Calculated properties

Calculations on AlCuZr4 [P4/mcc, no. 124] with r2SCAN yield a product of resistivity and electron mean free path along the least favourable axis of 19.8 ×10⁻¹⁶ Ω m² and a spin polarization P of the electric current of 7 %.